Computed values

1. oxygen vacancy with 2 incorporated fluorine atoms near the interface of amorphous HfO₂ on amorphous InGa₃Zn₂O₈, 2.5 Å from interface 1 on the amorphous InGa₃Zn₂O₈ side: r2SCAN (remark: one site in one model; includes a wider rearrangement of the stack; a lower structure may be missing; not checked against measurements) BE (positive if bound) vs. 2 separate interstitial F 5.4 Å into a-InGa₃Zn₂O₈, E_F set at the a-InGa₃Zn₂O₈ VBM -0.89 eV, binding energy of 2 F atoms relative to separate interstitials 5.4 Å into amorphous InGa₃Zn₂O₈ (positive if bound), Fermi level in the middle of the amorphous InGa₃Zn₂O₈ band gap 1.98 eV, binding energy, positive = bound, referenced to 2 separate F interstitial atoms 5.4 Å into the amorphous InGa₃Zn₂O₈, at E_F = E_C(a-InGa₃Zn₂O₈) 1.98 eV